Simulation summary

theta-Fe₄Al₁₃ by revPBE -> net magnetic moment μ 0.00 μB/atom
CdI2-type TiCl₂ (#164) by RPBE (remark: in its own antiferromagnetic order) -> net magnetic moment μ 0.00 μB/atom
C15 ZrFe₂ (#227) by revTPSS -> net magnetic moment μ 1.03 μB/atom; vs measured: saturation moment per atom = 1.04 μB (cubic Laves, polycrystal, 4.2 K, saturation magnetization)
Y₂Fe₁₄B (#136) by PBEsol -> net magnetic moment μ 1.50 μB/atom; vs measured: saturation moment per atom = 1.79 μB (tetragonal R2Fe14B, 77 K)
D022 VNi₃ by r2SCAN-L -> net magnetic moment μ 0.00 μB/atom
CoGa₃ (#136) by HSEsol -> net magnetic moment μ 0.00 μB/atom
V₆O₁₃ (#12) by r2SCAN+U -> net magnetic moment μ 0.21 μB/atom
TiMn₂ (#194) by vdW-DF3-opt2 -> net magnetic moment μ 0.00 μB/atom